First-principles data

At the rev-vdW-DF2 level, the band of the rock of CH3 bonded to N (mixed with the antisymmetric deformation of CH3 bonded to N; the highest in wavenumber of 3 such; one mode per cell) at the reacting site after the step N-Hf(NH2)(NMe2)2* + NH3 → N-Hf(NH2)2(NMe2)* + HNMe2 (earlier: Hf(NMe2)4 binds at N-H and loses NMe2 as HNMe2, then NH3 replaces the grafted group's NMe2 with NH2, releasing HNMe2) on β-Si$_3$N$_4$(0001) with 6.0 NH$_2$/nm² and 6.0 NH/nm² (cell covering 1.5 square nanometres) (remark: not checked against measurements; the product may have lower forms) shows an infrared intensity per cell for polarization perpendicular to the surface of 5.9 km/mol.

At the r2SCAN+rVV10 level, the band of the Si-O stretch of OH bonded to Si (3 modes per cell) at the reacting site after the step O-HfCl3* + MeNH2 → O-HfCl2(NHMe)* + HCl (earlier: HfCl4 binds at O-H and loses Cl as HCl) on low-cristobalite SiO$_2$(101) (single-silanol coverage: 4.9 nm⁻²) (cell covering 1.6 square nanometres) (remark: not checked against measurements; the product may have lower forms) shows an infrared intensity per cell for polarization perpendicular to the surface of 89 km/mol.

At the r2SCAN+rVV10 level, the band of the Mo-O stretch of O bonded to Mo (the lower in wavenumber of 2 such; one mode per cell) at the reacting site after the step O-H* + O-MoO2Cl* → (O)2MoO2* + HCl (earlier: MoO2Cl2 binds at O-H and loses Cl as HCl) on a-InGaZnO$_4$ (6.9 OH/nm²) (cell covering 1.2 square nanometres) (remark: not checked against measurements; one small patch, and a learned potential made the glass; the product may have lower forms) shows an infrared intensity per cell for polarization perpendicular to the surface of 88 km/mol.

According to r2SCAN+rVV10, the band of the rock of CH3 bonded to Si (mixed with the antisymmetric Si-C stretch of CH3 bonded to Si; the 3rd highest in wavenumber of 3 such; 2 modes per cell) at the reacting site after the step SiMe3Cl → SiMe3* + Cl* on Si(100)-p(2×2) (clean, buckled dimers) (cell covering 1.2 square nanometres) (remark: not checked against measurements; the product may have lower forms) has an infrared intensity per cell for polarization perpendicular to the surface of 0.0 km/mol.

According to DFT-PBEsol, the band of the O-H stretch of OH bonded to Hf (one mode per cell) at the reacting site before the step O-H* + O-Hf(OH)3* → (O)2Hf(OH)2* + H2O (earlier: HfCl4 binds at O-H and loses Cl as HCl, then H2O replaces the grafted group's Cl with OH, releasing HCl (three times)) on hydroxylated ($\bar{1}$11) face of monoclinic-phase HfO$_2$ with singly coordinated OH at 2.3 nm⁻² and bridging OH at 2.3 nm⁻² (cell covering 1.3 square nanometres) (remark: not checked against measurements) has an infrared intensity per cell for polarization perpendicular to the surface of 130 km/mol.

According to rev-vdW-DF2, the band of the Hf-O stretch of OH bonded to Hf and two La (mixed with the skeletal bend at La bonded to eight O; bend of OH bonded to three La; one mode per cell) at the reacting site before the step O-H* + O-HfCl3* → (O)2HfCl2* + HCl (earlier: HfCl4 binds at O-H and loses Cl as HCl) on hydroxylated hexagonal La$_2$O$_3$(0001) at a coverage of 10.0 OH per nm² (cell covering 1.2 square nanometres) (remark: not checked against measurements; one of several forms of this termination) has an infrared intensity per cell for polarization perpendicular to the surface of 2.0 km/mol.

According to rev-vdW-DF2, the band of the bend of GeH bonded to three Ge (2 modes per cell) at the reacting site before the step S-H* + MoO2Cl2 → S-MoO2Cl* + HCl on Ge(100)-(2×1), with one SH and one H on each dimer, and every SH on the same side of the row (1.3 nm² cell) (remark: not checked against measurements) has an infrared intensity per cell for polarization perpendicular to the surface of 0.1 km/mol.

At the r2SCAN+rVV10 level, the band of the S-C stretch of CH2 bonded to C and S (one mode per cell) at the reacting site after the step EtSH → SEt* + H* (EtSH dissociates at a bond to H) on clean Mo(110) (cell covering 1.1 square nanometres) (remark: not checked against measurements; the product may have lower forms) shows an infrared intensity per cell for polarization perpendicular to the surface of 0.4 km/mol.

At the DFT-PBEsol level, the band of the bend of OH bonded to two Al (the 4th highest in wavenumber of 4 such; one mode per cell) at the reacting site after the step O-H* + MoCl5 → O-MoCl4* + HCl on hydroxylated (0001) surface of α-Al$_2$O$_3$ at a bridging OH coverage of 15.3 nm⁻² (cell covering 1.4 square nanometres) (remark: not checked against measurements; the product may have lower forms) shows an infrared intensity per cell for polarization perpendicular to the surface of 16 km/mol.